Calculated properties

According to r2SCAN, Mn3Ga4 (P4/mmm) has a rigidity modulus of 44 GPa and a tensile modulus of 111 GPa.